{"compound": "Cu3Sn", "space_group": "P-6m2", "expt.": "Cu3Sn (ε): formation enthalpy = -30 kJ/mol", "method": "PBEsol+D3", "remark": "doubtful: it includes the strain energy of another functional's geometry", "energy of formation [eV per atom]": 0.3}
{"compound": "Ga2TaNbN4", "space_group": "P3m1, trigonal", "system": "P3m1 chemical order, 10% hetero-pairs", "method": "MACE-MPA-0 (machine-learned potential)", "energy of formation [eV per atom]": -0.5}
{"compound": "Ca2CdSnF8", "space_group": "P4mm, tetragonal", "method": "PET-MAD-S 1.6+D3(BJ) (machine-learned potential)", "energy of formation [eV per atom]": -3.2}
{"compound": "ordered NbSe1.5Te0.5", "space_group": "P3m1, trigonal", "method": "PBE+D3(BJ)", "energy of formation [eV per atom]": -0.7}
{"compound": "Ga2AlP3", "space_group": "Cm, monoclinic", "method": "PBE", "energy of formation [eV per atom]": -0.5}
{"compound": "HgCd7S6Te2", "space_group": "P3m1, trigonal", "method": "PBEsol", "energy of formation [eV per atom]": -0.5}
{"compound": "BiRuO3", "space_group": "R3c, rhombohedral", "method": "optB86b-vdW", "remark": "doubtful: it includes the strain energy of another functional's geometry", "energy of formation [eV per atom]": -1.1}
{"compound": "Mg3Se2Te", "space_group": "P-3m1", "method": "PET-OMat-S (machine-learned potential)", "energy of formation [eV per atom]": -1.1}
{"compound": "rutile-type ZrO2", "space_group": "P42/mnm", "expt.": "ZrO2 (phase not stated): formation enthalpy = -1100.6 kJ/mol (298 K)", "method": "PBE", "remark": "doubtful: it includes the strain energy of another functional's geometry", "energy of formation [eV per atom]": -3.4}
{"compound": "K2AgF4 (potassium tetrafluoroargentate(II))", "space_group": "Cmmm, orthorhombic", "method": "PBEsol", "remark": "doubtful: it relaxed to a cell whose proportions differ from the given one's by over 8%", "energy of formation [eV per atom]": -2.1}
{"compound": "Ta2NbN3", "space_group": "P-6, hexagonal", "method": "PBEsol", "remark": "doubtful: it includes the strain energy of another functional's geometry", "energy of formation [eV per atom]": -1.3}
{"compound": "ordered Si0.5Ge0.25Sn0.25", "space_group": "R3m, rhombohedral", "method": "r2SCAN", "energy of formation [eV per atom]": 0.1}
{"compound": "YGa4BN6", "space_group": "P3m1, trigonal", "method": "PET-MAD-S 1.6 (machine-learned potential)", "energy of formation [eV per atom]": -0.6}
{"compound": "Ni2GeNb", "space_group": "Pmmn, orthorhombic", "method": "r2SCAN", "remark": "doubtful: it includes the strain energy of another functional's geometry", "energy of formation [eV per atom]": -0.3}
{"compound": "CuBiTe2", "space_group": "R3m, rhombohedral", "expt.": "CuBiTe2 (phase not stated): formation enthalpy = -61.3 kJ/mol, or -0.159 eV/atom (298 K, EMF)", "method": "AM05", "energy of formation [eV per atom]": 0.1}
{"compound": "Sr2MgB2Se6", "space_group": "C2/m", "method": "PBE", "remark": "doubtful: it includes the strain energy of another functional's geometry", "energy of formation [eV per atom]": -0.9}